Computed values

Within DFT-r2SCAN, the yttrium rhodium silicide YRh2Si2 [I4/mmm, #139] is found to have a L* of 79, a CIELAB a* of -5, a CIELAB yellow-blue coordinate b* of 14 and a chroma (C*_ab) of 15.